Calculated properties

| Formula | Symmetry | System | Method | Remark | Result |
|---|---|---|---|---|---|
| low-density amorphous InGaZnO₄ (5.53 g/cm³) with one O atom replaced by Cl | - | mean over sites, Fermi level at the conduction band minimum, against ½Cl2 and ½O2 | HISS | a learned potential made the glass; not checked against measurements; some of its traps are shallow in r2SCAN, and may ionise in a larger cell | formation energy (charge -1) 2.29 eV |
| CH₃C(O)₂CC(CH)O(ads) → CH₃C(O)O(ads) + CHC(C)O(ads) on Ru(10-15) | - | - | rev-vdW-DF2 | - | C-C distance in the transition state (breaking bond) 2.16 Å; magnitude of the transition state's imaginary frequency (rigid slab) 440 cm-1; net Bader charge on the adsorbate in the transition state -1.78 e; zero-point correction to the forward barrier -0.05 eV |
| gaseous CuC8H17N2 in the saturated vapor over solid Cu2(iPr-amd)2 | - | molecular crystal, space group C2/c, 4 formula units per primitive cell | PBE0-D4//rev-vdW-DF2 | the same calculation in rev-vdW-DF2 missed its lab check on differences between like compounds; melting and decomposition are ignored; this method overstates metal-organics' vapor pressures, on average over tenfold; a very soft mode may overstate the entropy and pressure | mole fraction (at the temperature where the vapor pressure is 1 Torr) 1.3e-19 |
| gas-phase reaction Al(iPr-amd)Cl2 → Al(CH3CH(CH3)NC(CH3)NCHCH3)Cl2 + CH3 | - | iPr-amd: N,N'-diisopropylacetamidinate | PBE0-D3(BJ) | not checked against measurements | reaction enthalpy at 298 K 312.2 kJ/mol; reaction entropy at 298 K and 1 bar 181 J/(mol K) |
| clean W(110) | - | bis(ethylbenzene)molybdenum adsorbed on a full inhibitor layer of butanethiol (bound by BuSH → C4H9* + S* + ½ H2; 2.7 per nm²), 1.48 nm² cell | transition-state theory on r2SCAN+rVV10 | not checked against measurements; a structure isn't fully relaxed; with estimated vibrations | Arrhenius activation energy of molecular desorption (250 °C) 0.84 eV; log10 of the prefactor of molecular desorption in s⁻¹ (250 °C) 18.4; log10 of the rate constant of molecular desorption in s⁻¹ (150 °C) 8.4; log10 of the rate constant of molecular desorption in s⁻¹ (250 °C) 10.3; log10 of the rate constant of molecular desorption in s⁻¹ (350 °C) 11.6 |
| (111)-oriented fluorite-phase CoSi₂, terminated by Si, with nitrogen deposited at random positions (6.8 at./nm²) and annealed | - | mean of 2 samples, cut with its top layer 0.77 Å above the next (Co) layer, 147 Å² surface cell | r2SCAN | not checked against measurements; some of the deposited atoms didn't stay | fraction of reflected electrons that keep their in-plane wavevector 0.44; fraction of electrons reflected into another band 0.54 |
| [Ga(C₃H₂O₄)(H₂O)₄]⁺(aq) + C₃H₂O₄²⁻(aq) ⇌ [Ga(C₃H₂O₄)₂(H₂O)₂]⁻(aq) + 2 H₂O | - | ligand, in any protonation state: malonate | ωB97M-V/SMD//B3LYP-D4 with no outer waters | this method missed its lab check; the method's mean absolute error on like measurements is 8.1 log units | log10 of the binding constant at 25 °C 20.4; standard Gibbs energy of reaction at 25 °C -116.3 kJ/mol |
| the reaction Mo(C6H6)2* → Mo(cyclo[CCHCHCHCHCH])(C6H6)* + H* on Mo(110) precovered with 4.6 O per nm² | - | 1.75 nm² cell | optB88-vdW//rev-vdW-DF2 | the same calculation in rev-vdW-DF2 missed its lab check on clean surfaces' barriers | activation barrier from the adsorbed reactant 0.76 eV; energy of the transition state less that on the clean surface, both relative to the gas 0.20 eV |
| Cr2B | I4/mcm | r2SCAN structure | LAK + Boltzmann transport with a constant relaxation time | the same calculation in r2SCAN missed its lab check on Hall coefficients for a constant mean free path; the lattice has imaginary phonons at 295 K in one or more functionals; a component's sign depends on the scattering that is assumed; so anisotropic that a polycrystal's value can lie far from the mean | ordinary weak-field Hall coefficient at 295 K (negative if electron-like) (field along a) -3.43 ×10⁻¹⁰ m³/C; ordinary weak-field Hall coefficient at 295 K (negative if electron-like) (field along c) -3.07 ×10⁻¹⁰ m³/C; ordinary weak-field Hall coefficient at 295 K (negative if electron-like) (averaged over directions) -3.31 ×10⁻¹⁰ m³/C |
| bare (110) face of RuAl | - | Si atom (bonded to 2 H, and to 2 Ru and 2 Al of the surface) of intact adsorbed SiH3, coverage 1.00 per nm² | PBEsol ΔSCF on r2SCAN+rVV10 geometries | its lab check passed, but had no case like this; partly dissociated, with a bond stretched by over 18%; at best metastable, as a reacted form is lower | core-level Si 2p3/2 binding energy (from the Fermi level, calibrated to one measured line) 99.52 eV |
| hcp lead | - | r2SCAN structure | LAK + Boltzmann transport with a constant mean free path | not checked against measurements | transverse orbital magnetoresistance Δρ/ρ (averaged over three axes, with field times mean free path at 100 T nm) 1.4 %; transverse orbital magnetoresistance Δρ/ρ (averaged over three axes, with field times mean free path at 1000 T nm) 28 %; longitudinal orbital magnetoresistance Δρ/ρ (averaged over three axes, with field times mean free path at 100 T nm) 0.77 %; longitudinal orbital magnetoresistance Δρ/ρ (averaged over three axes, with field times mean free path at 1000 T nm) 13 % |
| the reaction H2* → 2 H* on Cu(111) | - | - | harmonic transition-state theory on optB88-vdW//rev-vdW-DF2 | the same calculation in rev-vdW-DF2 missed its lab check on barriers | log10 of the forward rate constant in s⁻¹ (200 °C) 3.5; log10 of the forward rate constant in s⁻¹ (300 °C) 4.6; log10 of the forward rate constant in s⁻¹ (400 °C) 5.3; log10 of the backward rate constant in s⁻¹ (300 °C, per site at unit coverages) 6.0; log10 of the reaction probability per collision from the gas (300 °C) -6.5 |
| amorphous Al₂O₃ with 7.2 OH groups/nm² | - | surface O atom (bonded to Al, and to Si of the adsorbate; 0.1 Å below the adsorbate-free surface's top heavy atom) beside the adsorbed product of the step O-H* + SiMe3(NMe2) → O-SiMe3* + HNMe2, coverage 0.90 per nm² | r2SCAN+rVV10 | one small patch, and a learned potential made the glass; the surface is metastable, as it has a lower form; the product may have lower forms | bond length O-Al 1.70 Å; bond length O-Si (to the adsorbate) 1.62 Å |
| gas-phase dissociative electron attachment e⁻ + Bi(OtBu) → Bi⁻ + OtBu | - | - | CCSD(T)//ωB97X-D3(BJ) | not checked against measurements | thermochemical threshold energy at 0 K 1.23 eV |
| hydrogenated amorphous silicon carbonitride (a-SiCN:H, 39 at.% H, Si₃₆N₂₂C₂₈H₅₄ cell) | - | reaction Si-H + H2O → Si-OH + H2 of one molecule with one Si-H bond, at one 1.48 Å bond picked for a low product, with the attacked Si bonded to 2 H, 1 N and 1 C, and the leaving H to 1 Si | r2SCAN+rVV10 | the glass is a bond-switching model | zero-point correction to the energy of the molecule beside the bond before it reacts (relative to the free gas and the empty glass) 0.04 eV; zero-point correction to the transition-state energy (relative to the free gas and the empty glass) -0.03 eV; zero-point correction to the reaction energy (from the free gas and the empty glass, with the by-product removed to the gas) -0.14 eV |
| L1₁-ordered CuPt | - | - | r2SCAN with spin–orbit coupling | not checked against measurements | product ρλ of resistivity and mean free path (constant mean free path, along a) 7.19 ×10⁻¹⁶ Ω m²; product ρλ of resistivity and mean free path (constant mean free path, along c) 17.4 ×10⁻¹⁶ Ω m²; product ρλ of resistivity and mean free path (constant mean free path, averaged over directions) 8.94 ×10⁻¹⁶ Ω m² |
| amorphous SiO₂ network | - | one Kr atom, at one cell's lowest site, centred 3.05 Å from the nearest atom of the undisturbed glass, closest contact Kr to O 3.13 Å | PBE0-D3(BJ) on r2SCAN+rVV10 geometries | not checked against measurements; a learned potential made the glass | solution energy (from the free gas, negative if bound) -0.15 eV |
| amorphous Si₃N₄ with 4.3 NH₂ and 4.3 NH per 100 Å² of surface | - | reaction PhCOOH → C7H5O2* + H* (by O-H scission, opening one of the surface's Si-N bonds; PhCOOH = benzoic acid), 1.16 nm² cell | rev-vdW-DF2//r2SCAN+rVV10 | not checked against measurements; its edge-sharing tetrahedra may be unusually reactive; one patch of a glass that a learned potential made; the slab has a lower form | reaction energy (from the separated reactants to the adsorbed products) -1.24 eV |
| single gas-phase pair of neutral N and Ru atoms | - | lowest electronic state found, head-on collision, by centre-of-mass energy | scalar-relativistic PBE0 | not checked against measurements | distance of closest approach (at 1000 eV) 0.4234 Å; distance of closest approach (at 3000 eV) 0.2754 Å |
| silicon (Si) | - | Taᵢ defect, charge 0, spin 1/2, about C3v symmetry, nucleus: Ta with 10 Si at 2.45 to 2.81 Å, part of the defect and with the most spin | PBEsol on HSE06 geometries | transition-metal guests' couplings missed their lab check; sensitive to the k-mesh; much of the isotropic part may be the PAW potential's error; the PAW potential made test molecules' isotropic parts too large; rough, as it's sensitive to the k-mesh; the orbital term is left out, and may be large; the isotropic part lacks core polarization | isotropic ¹⁸¹Ta hyperfine coupling a -20.3 MHz |
| monoclinic hafnium oxide | P2₁/c | La_Hf defect, net spin 1 μB at charge 0 and 0 μB at charge -1 | r2SCAN | such values missed their lab check | effective phonon energy (charge 0, along the 0/-1 configuration coordinate) 21 meV; relaxation energy (charge -1, from the geometry of charge 0) 1.20 eV; Huang Rhys factor (charge -1, from the geometry of charge 0) 37; effective phonon energy (charge -1, along the 0/-1 configuration coordinate) 27 meV; emission width at 0 K (electron capture at charge 0) 0.56 eV |
| PH₃ adsorbed on IrAl(110) exposing both Al and Ir atoms | - | - | r2SCAN+rVV10//rev-vdW-DF2 | the same calculation in rev-vdW-DF2 missed its lab check | adsorption energy (negative if bound) -2.08 eV |
| single gas-phase pair of neutral C and Rb atoms | - | lowest electronic state found, the interaction energy over the bare nuclei's repulsion | scalar-relativistic r2SCAN | not checked against measurements | screening function (0.9 Å apart) 0.0203; screening function (1 Å apart) 0.0140; screening function (1.1 Å apart) 0.00955; screening function (1.2 Å apart) 0.00654; screening function (1.3 Å apart) 0.00451; screening function (1.4 Å apart) 0.00313 |
| gas-phase reaction ZnMe(CH2Ph) → ZnMe + CH2Ph | - | - | a collision-limit estimate on r2SCAN-D4//PBE0-D3(BJ) | not checked against measurements | log10 of an upper bound on the high-pressure rate constant in s⁻¹ (200 °C) -7.6; log10 of an upper bound on the high-pressure rate constant in s⁻¹ (300 °C) -3.1; log10 of an upper bound on the high-pressure rate constant in s⁻¹ (400 °C) 0.1 |
| gas-phase reaction Ge2H6 + H2O → GeH3(OH) + GeH4 | - | - | transition-state theory on PBE0-D3(BJ) | not checked against measurements; the barrier from the reactants' complex may be much higher | log10 of the rate per molecule in s⁻¹ under 100 Pa of the co-reactant (200 °C) -16.6; log10 of the rate per molecule in s⁻¹ under 100 Pa of the co-reactant (300 °C) -13.1; log10 of the rate per molecule in s⁻¹ under 100 Pa of the co-reactant (400 °C) -10.6 |
| surface dissociation step HN(CH₃)₂* + * → N(CH₃)₂* + H* on Co/Si-terminated CoSi(100) | - | - | RPBE//rev-vdW-DF2 | not checked against measurements | reaction energy (each species adsorbed separately) 0.28 eV |
| gold (Au) | Fm-3m | As_Au at the (111) intrinsic stacking fault | r2SCAN (VASP) | - | relaxation volume (far from the fault) 1.8 Å³ |
| single gas-phase pair of neutral Sc and Fe atoms | - | lowest electronic state found, head-on collision, by centre-of-mass energy | scalar-relativistic MP2 | not checked against measurements | distance of closest approach (at 100 eV) 0.876 Å; distance of closest approach (at 300 eV) 0.689 Å; distance of closest approach (at 1000 eV) 0.504 Å; distance of closest approach (at 3000 eV) 0.337 Å |
| surface-bound CO on silicon-terminated TaSi₂(10-12) | - | - | RPBE//rev-vdW-DF2 | the same calculation in rev-vdW-DF2 missed its lab check | adsorption energy (negative if bound) -1.03 eV; formation energy (against CH4(g), H2O(g) and H2(g)) 1.68 eV |
| appearance of Au⁺ from gas-phase AuS under electron impact (co-products: S + 2 e⁻) | - | - | PBE0-D3(BJ)//ωB97X-D3(BJ) | not checked against measurements; includes a large, rough spin-orbit shift | thermochemical threshold energy at 0 K 12.03 eV |
| SiH2OH adsorbed on Si-terminated tetragonal MoSi2(112) | - | - | rev-vdW-DF2 | this method missed its lab check | formation energy (against H2O(g), SiH4(g) and H2(g)) -1.62 eV |
| phosphosilicate glass with one P to eight Si (modelled as Si32P4O74) | - | reaction Si-O + NH3 → Si-NH2 + H-O of one molecule with one Si-O bond, at one 1.61 Å bond picked as typical, with the attacked Si bonded to 4 O, and the leaving O to 2 Si at an angle of 156° to the bond | PBE0-D3(BJ) on r2SCAN+rVV10 geometries | the glass is a bond-switching model; the attacked bond doesn't fully break | calculated gap of the cell at Γ (in the product) 7.86 eV |